{"formula": "Fr3HBrCl", "sg": "No. 12", "xc": "r²SCAN+D3(BJ)-ATM", "remark": "doubtful: it includes the strain energy of another functional's geometry", "energy relative to the composition-weighted average of Fr3HCl2 and Fr3HBr2 in their P-3m1 forms [meV atom⁻¹]": 2.829}
{"formula": "SnAlS2", "sg": "No. 166", "xc": "AM05", "electronic density of states near the Fermi level (within about 0.2 eV) [states/eV per atom]": 0.176, "avg. Fermi velocity vF [10⁵ m/s]": 8.683}
{"formula": "MoCu4", "sg": "I4/mmm", "xc": "PET-MAD-S 1.6 (machine-learned potential)", "formation energy from the elements [eV atom⁻¹]": 0.13}
{"formula": "Zn3PbSe3Te", "sg": "No. 156", "xc": "LDA", "atomic volume [Å³ per atom]": 25.5}
{"formula": "Cu4NiZr", "sg": "No. 216", "xc": "PBEsol", "B0 [GPa]": 170}
{"formula": "Ta2TiCo9", "sg": "P-3m1", "case": "+1.5% biaxial strain in the (0001) plane", "xc": "EAM (force field)", "atomic volume [Å³ per atom]": 12.7}
{"formula": "AgCu3Cs4", "sg": "No. 25", "xc": "r2SCAN", "softest optical mode frequency at q = 0 (negative if unstable) [cm-1]": 14.49}
{"formula": "ordered CuIn0.5Al0.5S0.5Se1.5", "sg": "No. 1", "xc": "PBEsol", "direction-averaged hole mass mh (harmonic mean) [mₑ]": 0.288, "arithmetic mean of the Voigt and Reuss shear moduli [GPa]": 26.78, "aggregate Young's modulus Y (VRH) [GPa]": 71.39, "Voigt-Reuss-Hill Poisson ratio ν_VRH": 0.333, "polycrystalline longitudinal sound velocity [km/s]": 4.566}
{"formula": "ordered In0.5Al0.5P", "sg": "No. 115", "case": "biaxial ε∥ = +1.5%, (100) plane", "xc": "PET-MAD-S 1.6 (machine-learned potential)", "atomic volume [Å³ per atom]": 23.5}
{"formula": "AlPd3", "sg": "No. 221", "xc": "PBEsol", "atomic volume [Å³ per atom]": 14.3}
{"formula": "Ag2RbFrTe2", "sg": "No. 164", "xc": "PET-MAD-S 1.6+D3(BJ) (machine-learned potential)", "remark": "without LO-TO splitting", "ω_max(Γ) [cm-1]": 132}
{"formula": "ordered Mg0.8Zn0.2S0.4Se0.6", "sg": "No. 44", "case": "biaxial ε∥ = +0.75%, (001) plane", "xc": "PET-MAD-S 1.6 (machine-learned potential)", "atomic volume [Å³ per atom]": 24.2}